Simulation summary

Compound & Method & Remark & Result \\
\hline
a-IZO (Zn:In = 70:30) & r²SCAN+rVV10 & a learned potential made the glass & mass density 6.028 g/cm³; Young's modulus (Y) 93.5 GPa; mean cation coordination number 4.54; average bond distance 2.047 Å; energy of formation ΔEf -1.60 eV per atom \\
amorphous arsenic-selenium (41 at.% As and 59 at.% Se) & r²SCAN with HSE06's shift & a learned potential made the glass; this method failed a lab check: Tauc gap, between like materials & theoretical Tauc bandgap Eg 1.54 eV \\
a-Si0.702N0.298:H (16 at.% H, density 2.550 g/cm³) & r²SCAN+rVV10 & a learned potential made the glass & Young's modulus (Y) 140 GPa; average coordination number 3.70; average bond distance 2.035 Å; energy of formation ΔEf -0.306 eV per atom; hydrostatic pressure 4.4 GPa \\
a-Si24.7Mg14.1Ba5.3O30.2N25.7 & DFT-r2SCAN & a learned potential made the glass & static dielectric constant 9.49 \\
amorphous Ge23As15Te62 & r²SCAN with HSE06's shift & a learned potential made the glass; this method failed a lab check: Tauc gap, between like materials & theoretical Tauc bandgap Eg 0.646 eV \\
amorphous Ge15In7Se78 & r²SCAN with HSE06's shift & a learned potential made the glass & refractive index at 1550 nm 2.636 \\
amorphous germanium-arsenic-tellurium-sulfur (18 at.% Ge, 41 at.% As, 34.4 at.% Te and 6.6 at.% S) & r²SCAN+D3 & a learned potential made the glass & per-atom formation energy 0.0659 eV per atom \\
amorphous germanium-tellurium-selenium (19 at.% Ge, 38 at.% Te and 43 at.% Se) & r²SCAN+rVV10 & a learned potential made the glass & mass density 4.804 g/cm³; Young's modulus (Y) 15.4 GPa; average coordination number 2.41; average bond distance 2.517 Å; energy of formation ΔEf -0.0523 eV per atom \\
amorphous Ge37As17Se46 & r²SCAN with HSE06's shift & a learned potential made the glass & refractive index at 1550 nm 3.190 \\
amorphous In69Zr16Ga15 oxide & DFT-r2SCAN & a learned potential made the glass & static dielectric constant 18.3 \\
amorphous germanium-tellurium-selenium (34 at.% Ge, 16 at.% Te and 50 at.% Se) & r²SCAN+rVV10 & a learned potential made the glass & mass density 4.547 g/cm³; Young's modulus (Y) 18.7 GPa; average coordination number 2.67; average bond distance 2.451 Å; energy of formation ΔEf -0.132 eV per atom \\
a-Zr34.2O60.5N5.3 & r²SCAN with HSE06's shift & a learned potential made the glass & theoretical Tauc bandgap Eg 4.03 eV; refractive index at 633 nm 2.247 \\